Crystal; Symmetry; Case; Functional; Remark; Result
beta-AlGaO3; C2/m, No. 12; -; PBE; -; average distance from Al to its 4 nearest neighbors 1.787 angstrom
TiSi2; -; (001) film, about 7 Å thick, with Al for the outermost Si; PBEsol; -; density of states N(E) averaged over approximately EF ± 0.2 eV 0.825 states/eV per atom
Cs2SiCl3F3; Fmm2; -; SevenNet-l3i5 (machine-learned potential); -; heat of formation -2.38 eV per atom
ordered InTe0.5Se0.5; R3m, No. 160; -; PBE+D3(BJ); -; second-order elastic constant C44 11.03 GPa
CaN2 (1 0 0) surface; I4/mmm, No. 139; film thickness 7.1 Å; PBE+D4; -; density of states N(E) averaged over approximately EF ± 0.2 eV 0.406 states/eV per atom
ε-InSe; -; Se_In[0] center (site 2 of 2), biaxially strained by +2% in the (0001) plane, supercell of 32 atoms, selenium-rich; MACE-MPA-0+D3(BJ) (machine-learned potential); -; E_f 0.89 eV
B20 CrSi (0 0 1) surface; -; film thickness 6.8 Å; PBEsol; doubtful; "average nearest-neighbor distance ⟨dNN⟩ 2.301 angstrom; geometric slab thickness excluding atomic radii 5.394 angstrom; closest atom–atom distance 2.187 angstrom"
B2 AgSc; Pm-3m; (110) surface, 7.2 Å film; PET-MAD-S 1.6 (machine-learned potential); -; surface energy per unit area 1.29 J/m^2
ordered Cd0.5Zn0.5Te; P-4m2, No. 115; Te_Cd[0] center, 32-atom cell, μi = μi(pure element); PBE; -; E_f 2.22 eV
HfN3Zr2 (10-10) surface; P-3m1, No. 164; film thickness 11.1 Å; PBEsol; -; surface energy per unit area 2.79 J/m^2
ordered Hg0.5Zn0.5Se (11-20) surface; R3m, No. 160; film thickness 8.5 Å; Stillinger-Weber (force field); -; surface energy per unit area 0.69 J/m^2
CoHfNiSi2 (0 1 0) surface; C2/m, No. 12; film thickness 7.4 Å; PBEsol; -; density of states N(E) averaged over approximately EF ± 0.2 eV 0.948 states/eV per atom
AsPd2; P31m, No. 157; -; r2SCAN; -; density of states N(E) averaged over approximately EF ± 0.4 eV 0.502 states/eV per atom
Ge5Mn6SnY; P-6m2, No. 187; -; PBE; -; heat of formation -0.29 eV per atom
MgS2SeZn2 (1 0 0) surface; I-4m2, No. 119; film thickness 4.0 Å; PBE; -; surface energy per unit area 0.33 J/m^2
WSnTeSe3; C2/m; -; r2SCAN; -; "average distance from Te to its 3 nearest neighbors 2.909 angstrom; average distance from Se to its 3 nearest neighbors 2.661 angstrom"
Ag3Au5; I4/mmm, No. 139; -; PBEsol; -; "lattice parameter along the a axis 5.728 angstrom; unit-cell parameter c 8.200 angstrom"
GaI3O9; P63, No. 173; -; PBEsol; -; heat of formation -0.73 eV per atom
ordered Sc0.5In0.5N; P4/mmm, No. 123; O_N center (next to 2 In and 4 Sc), 1 of 16 replaced; LDA; doubtful: it includes the strain energy of another functional's geometry; substitution energy -2.48 eV
MgNb2O6; P-421m, No. 113; Ir_Nb center (site 1 of 2), 1 of 8 replaced; revPBE; -; "net spin magnetisation per cell 2 μ_B; maximum local spin moment 0.973 μ_B"
rutile-type IrO2; -; O_i[0] center, supercell of 24 atoms, under iridium-rich conditions; PBEsol; -; E_f 4.70 eV
HfZrTi2O8; P2; neutral Cu interstitial, 36-atom cell; r2SCAN; -; maximum local spin moment 0.144 μ_B
Ag2Au (0001) surface; P-3m1, No. 164; film thickness 7.2 Å; PBEsol; doubtful; density of states N(E) averaged over approximately EF ± 0.2 eV 0.329 states/eV per atom
Al5Ni3; C2/m, No. 12; V_Al[0] center (next to 7 Al and 5 Ni), supercell of 32 atoms; PBEsol; -; density of states N(E) averaged over approximately EF ± 0.4 eV 0.425 states/eV per atom